Task: estimate the DFT-PBEsol result for triclinic AlGaInSb3 (P1) (P1 ordered phase, 62% dissimilar pairs).
Answer: total energy with respect to the Cm-ordered phase 0.190 meV/atom